Computed values

| Crystal | Space group | System | Theory | Remark | Result | lab value |
|---|---|---|---|---|---|---|
| (0 1 0) HfSiO4 surface | Cmmm | 9.8 Å film | revPBE | - | CBM depth below vacuum 5.54 eV | - |
| Ta2Nb2AsP3 | Cm | neutral vacancy on the phosphorus sublattice (site 3 of 3), 24-atom cell | r2SCAN meta-GGA | - | mean radial displacement of the defect's first coordination shell (positive outward) 0.029 angstrom; largest host-atom relaxation distance 0.072 angstrom | - |
| Bi4S3Se3 | Pm | - | rVV10 | - | electron band mass 0.57 m_e | - |
| (0 1 0) GaAl2Sb3 surface | Imm2 | 19.6 Å film | SevenNet-0+D3(BJ) (machine-learned potential) | - | surface energy σ 0.69 J/m² | - |
| CdTeMoO6 | P-421m | free-standing 2D crystal, 1 layer | HSE06@PBE | - | CBM depth below vacuum 4.22 eV | - |
| θ-Al2O3 | C2/m | (100) surface, 5.8 Å film | DFT (PBE) | - | surface energy σ 0.55 J/m² | Al2O3 (phase not stated): mean surface energy = 0.905 J/m² (polycrystal) |
| Li2GaAlO4 | C2/m | - | DFT-LDA | doubtful | orientationally averaged effective hole mass (harmonic average) 1.167 m_e | - |
| (10-10) HfTa2C3 surface | P-3m1 | 5.5 Å film | SevenNet-0 (machine-learned potential) | - | surface energy σ 3.51 J/m² | - |
| TiNb2Mo4 | Cm | hafnium incorporated on the niobium sublattice (14-fold site), 1 in 8 | DFT (PBEsol) | - | substitutional energy 0.34 eV | - |
| HgTiN2 | P3m1 | - | DFT (PBE) | - | Hill shear modulus 33.22 GPa; aggregate Young's modulus Y (VRH) 91.58 GPa; second-order elastic constant C11 180.2 GPa; second-order elastic constant C12 108.4 GPa; second-order elastic constant C13 78.93 GPa | - |
| zinc-blende SiGe | F-43m | indium incorporated on the silicon sublattice, 1 in 27 | DFT (PBEsol) | - | calculated largest eigenvalue gap in the neighborhood of the Fermi level 0.323 eV; calculated energy separation between the highest filled and lowest empty states 0.000 eV | Si0.5Ge0.5 (alloy, amorphous): optical gap = 1.43 eV (film, hydrogenated a-Si,Ge:H, about 50 at.% Ge, magnetron sputtered, Tauc plot) |
| (10-10) WZ AlAs surface | - | 10.4 Å film | HSE06 hybrid DFT | - | ionization potential 5.80 eV | AlAs (F-43m): ionisation energy = 6 eV |
| LaB2C2 | P4/mbm | P substituting for C, 25% P | DFT (PBE) | - | mean density of states in a window of roughly ±0.4 eV centred on E_F 0.225 states/eV per atom | - |
| CsKAgGaF6 | F-43m | rubidium incorporated on the cesium sublattice, 1 in 4 | PET-OMat-S+D3(BJ) (machine-learned potential) | - | substitutional energy -0.03 eV | - |
| GaAlN2 | R3m | tin incorporated on the gallium sublattice (site 2 of 4), 25% Sn | r2SCAN meta-GGA | - | a 3.158 angstrom; lattice constant c 63.42 angstrom; doped-site bond distance d_avg, averaged over the 4 nearest neighbours 2.171 angstrom; relative variation of the volume per atom 4.701 % | - |
| W3SeS5 | - | free-standing 2D crystal | HSEsol | doubtful | ionization potential 5.88 eV | - |
| FeCo2O4 spinel | - | - | DFT (PBE) | - | E_f -1.13 eV per atom | - |
| FeNiB | Ima2 | - | PET-OMat-S (machine-learned potential) | - | E_f -0.24 eV per atom | - |
| (11-20) AgIn surface | P3m1 | 7.8 Å film | PET-OMAD-S (machine-learned potential) | - | surface energy σ 0.57 J/m² | - |
| (1 0 0) VCoSi surface | Pnma | 5.9 Å film | BLYP | doubtful: it includes the strain energy of another functional's geometry | surface energy σ 2.36 J/m² | - |
| B1 BaTe | - | - | DFT (PBE) | doubtful: it includes the strain energy of another functional's geometry | E_f -1.80 eV per atom | formation enthalpy = -64.4 kcal/mol, or -1.4 eV/atom (298 K) |
| CdCuSb | F-43m | neutral Cu-on-Cd antisite, 24-atom cell | DFT (PBE) | doubtful: the k-mesh, or the interpolation on it, may be too coarse | mean density of states in a window of roughly ±0.4 eV centred on E_F 0.314 states/eV per atom | - |
| (10-10) NiAs-type PtSb surface | - | 11.0 Å film | DFT (PBE) | - | vacuum work function 4.48 eV | - |
| TiSnS4 | P3m1 | V substituting for Sn, 1 in 4 | PBE0 | doubtful | net spin magnetisation per cell 1 μB | - |
| (1 1 0) CrS2 surface | I-42d | 9.0 Å film | PET-OMat-S (machine-learned potential) | - | surface energy σ 0.24 J/m² | - |
| Hf2GeSiO8 | I-4 | neutral oxygen interstitial, 24-atom cell | DFT (PBE) | - | largest host-atom relaxation distance 0.858 angstrom | - |
| (1 0 0) Co2NiSi6 surface | Immm | 5.7 Å film | WC | - | vacuum work function 4.82 eV | - |
| Si4C3Sn | P3m1 | - | DFT (PBEsol) | - | calculated E_g 0.00 eV | - |
| (0 0 1) anatase HfO2 surface | - | 13.2 Å film | DFT (PBEsol) | doubtful: it includes the strain energy of another functional's geometry | surface energy σ 1.40 J/m² | - |
| WVS4 | P-6m2 | gallium incorporated on the vanadium sublattice, 1 in 4 | DFT (PBE) | - | mean density of states in a window of roughly ±0.4 eV centred on E_F 0.341 states/eV per atom; spin polarisation near the Fermi level 16.90 %; net spin magnetisation per cell 2.762 μB; maximum local spin moment 1.069 μB | - |
| rock-salt ZnO | - | - | MACE-MPA-0 (machine-learned potential) | - | longitudinal acoustic velocity (polycrystalline average) 6.402 km/s; isotropic aggregate V_S 3.178 km/s; Debye temperature Θ_D from the average sound velocity 490.0 K | ZnO (P63mc): longitudinal speed of sound = 6.37 km/s (303 K), transverse speed of sound = 2.86 km/s (298 K); ZnO (wurtzite, P63mc): Debye temperature = 415.8 K (single crystal, 293 K, from elastic constants, ultrasonic pulse) |
| K4Mg4Sb3As | I4mm | - | DFT (PBEsol) | doubtful | ε(0) 12.8 | - |